Ba3Fe2InO9 (space group P-3m1), neutral Fe vacancy, 30-atom cell | DFT (r2SCAN) (remark: doubtful) | density of states within about 0.4 eV of the Fermi level 0.282 states/eV per atom | spin polarisation near the Fermi level -34.66 % | net spin moment of the cell 8.441 μB
PtGaGe (space group F-43m), (110) surface, 4.2 Å film | MACE-MPA-0 (machine-learned potential) | surface energy 0.80 J/m2
perovskite SrIrO3 (space group #62), (100) face, 8.4 Å slab | DFT (r2SCAN) | mean distance to the nearest neighbour 2.051 Å | distance between the film's outermost nuclei 8.150 Å | shortest distance between two atoms 1.828 Å
WMo2S3Te3 (space group #8), two-dimensional (2D) nanosheet, 2-layer | r2SCAN+rVV10 | cleavage energy 0.55 J/m2